Simulation summary

Q: What does r2SCAN+rVV10 give for ferroelectric orthorhombic ZrO₂ (space group Pca21) with 1.56% of the anion sites occupied by N and 1.56% by Cl (Zr₃₂O₆₂NCl cell at zero stress, coherent polarization reversal via the tetragonal structure)?
A: The mean anion displacement relative to the cations is 0.584 Å and the mean effective charge of an anion over its switching displacement is -1.92 e.

Q: What does r2SCAN+rVV10 give for Al,V-codoped polar orthorhombic HfO₂ (Pca2₁) with 6.25% Al and 6.25% V on the cation sites (0 GPa, one Hf₂₈Al₂V₂O₆₄ quasirandom supercell, spatially uniform +P to −P switching, cross-plane oxygen motion through Pbcm)?
A: The mean anion displacement relative to the cations is 0.920 Å and the mean effective charge of an anion over its switching displacement is -2.02 e.

Task: estimate the r2SCAN+rVV10 result for wurtzite GaN with Zn on 25% of the cation sites and Sn on 25% of the cation sites (stress-free, one quasi-random Ga24Zn12Sn12N48 cell, uniform polarization reversal through the layered hexagonal structure).
Answer: mean anion displacement relative to the cations 1.308 Å and mean effective charge of an anion over its switching displacement -2.97 e

Task: estimate the r2SCAN+rVV10 result for Sc,W-codoped polar orthorhombic Hf₀.₅Zr₀.₅O₂ (Pca2₁) with 12.5% Sc and 6.25% W on the cation sites (σ = 0, Hf₁₃Zr₁₃Sc₄W₂O₆₄ SQS (one configuration), homogeneous P reversal through P4_2/nmc) (remark: the tetragonal structure is distorted).
Answer: mean anion displacement relative to the cations 0.547 Å and mean effective charge of an anion over its switching displacement -1.94 e

Task: estimate the r2SCAN+rVV10 result for wurtzite-structure GaN containing 37.5 at.% magnesium and 12.5 at.% tungsten relative to total cations (zero stress, one Ga₂₄Mg₁₈W₆N₄₈ SQS supercell, coherent switching path through the planar layered-hexagonal structure) (remark: an electronic state is unsure).
Answer: mean anion displacement relative to the cations 1.167 Å and mean effective charge of an anion over its switching displacement -3.04 e

Task: estimate the r2SCAN+rVV10 result for wurtzite-structure AlN containing 12.5 at.% beryllium and 12.5 at.% germanium relative to total cations (zero stress, one Al₃₆Be₆Ge₆N₄₈ SQS supercell, coherent switching path through the planar layered-hexagonal structure).
Answer: mean anion displacement relative to the cations 1.179 Å and mean effective charge of an anion over its switching displacement -2.98 e

Q: What does r2SCAN+rVV10 give for wurtzite ZnO alloyed with Be at 25% of the cation sites ((0001) film, +1% biaxial strain, Zn₃₆Be₁₂O₄₈ SQS cell, homogeneous polarization switching via the h-BN-like structure)?
A: The mean anion displacement relative to the cations is 1.139 Å and the mean effective charge of an anion over its switching displacement is -2.01 e.

Q: What does r2SCAN+rVV10 give for polar orthorhombic (Pca21) HfO2 with Sr on 3.12% of the cation sites and compensating vacancies on 1.56% of the O sites ((001) film at +2% biaxial strain, one quasi-random Hf31SrO63 cell, uniform polarization reversal with oxygen crossing the cation planes, through Pbcm)?
A: The mean anion displacement relative to the cations is 0.718 Å and the mean effective charge of an anion over its switching displacement is -2.09 e.

Q: What does r2SCAN+rVV10 give for polar orthorhombic (Pca2_1) HfO₂, Y on 12.5% of cation sites, Ti on 6.25% of cation sites, compensating O vacancies on 3.12% of O sites (σ = 0, one Hf₂₆Y₄Ti₂O₆₂ SQS supercell, coherent polarization reversal with polar/spacer layer exchange) (remark: the polar phase is strongly distorted)?
A: The mean anion displacement relative to the cations is 0.447 Å and the mean effective charge of an anion over its switching displacement is -1.95 e.

Q: What does r2SCAN+rVV10 give for Mg-doped polar orthorhombic Hf₀.₂₅Zr₀.₇₅O₂ (Pca2₁) with Mg on 3.12% of cation sites and charge-compensating vacancies on 1.56% of O sites (σ = 0, Zr₂₄Hf₇MgO₆₃ SQS (one configuration), homogeneous P reversal through P4_2/nmc)?
A: The mean anion displacement relative to the cations is 0.537 Å and the mean effective charge of an anion over its switching displacement is -1.96 e.

Q: What does r2SCAN+rVV10 give for Y,Ta-codoped polar orthorhombic Hf₀.₅Zr₀.₅O₂ (Pca2₁) with 6.25% Y and 6.25% Ta on the cation sites ((001) film, -2% biaxial strain, Hf₁₄Zr₁₄Y₂Ta₂O₆₄ SQS cell, homogeneous polarization switching via the tetragonal phase)?
A: The mean anion displacement relative to the cations is 0.596 Å and the mean effective charge of an anion over its switching displacement is -2.04 e.

Task: estimate the r2SCAN+rVV10 result for wurtzite-structure AlN containing 8.33 at.% calcium and 8.33 at.% titanium relative to total cations ((0001) film, +1% biaxial strain, Al₄₀Ca₄Ti₄N₄₈ SQS cell, homogeneous polarization switching via the h-BN-like structure).
Answer: mean anion displacement relative to the cations 1.109 Å and mean effective charge of an anion over its switching displacement -3.05 e

Q: What does r2SCAN+rVV10 give for Sc-doped polar orthorhombic Hf₀.₅Zr₀.₅O₂ (Pca2₁) with Sc on 12.5% of cation sites and charge-compensating vacancies on 3.12% of O sites ((111) film, 0% biaxial strain, Hf₁₄Zr₁₄Sc₄O₆₂ SQS cell, homogeneous polarization switching via the tetragonal phase)?
A: The mean anion displacement relative to the cations is 0.457 Å and the mean effective charge of an anion over its switching displacement is -1.96 e.

Q: What does r2SCAN+rVV10 give for wurtzite ZnO alloyed with Ca at 25% of the cation sites ((0001) film, +2% biaxial strain, Zn₃₆Ca₁₂O₄₈ SQS cell, homogeneous polarization switching via the h-BN-like structure)?
A: The mean anion displacement relative to the cations is 0.908 Å and the mean effective charge of an anion over its switching displacement is -2.10 e.

Task: estimate the r2SCAN+rVV10 result for wurtzite AlN with Zn on 16.7% of the cation sites and Si on 16.7% of the cation sites ((0001) film at -3% biaxial strain, one quasi-random Al32Zn8Si8N48 cell, uniform polarization reversal through the layered hexagonal structure).
Answer: mean anion displacement relative to the cations 1.308 Å and mean effective charge of an anion over its switching displacement -2.89 e

Task: estimate the r2SCAN+rVV10 result for Y-doped polar orthorhombic HfO₂ (Pca2₁) with Y on 12.5% of cation sites and charge-compensating vacancies on 3.12% of O sites ((001) film, -2% biaxial strain, Hf₂₈Y₄O₆₂ SQS cell, homogeneous polarization switching via Pbcm with O crossing the cation planes).
Answer: mean anion displacement relative to the cations 0.767 Å and mean effective charge of an anion over its switching displacement -1.97 e